DFT results

formula & symmetry & case & functional & workfunction [eV] \\
\hline
Ti₃MoIr₂ & Cmmm, orthorhombic & (100) surface plane, 4.4 Å film & SG4 & 4.33 \\
NbPt₄Pd₂ & C2/m, monoclinic & (100) surface plane, 8.7 Å film & DFT-r2SCAN & 4.82 \\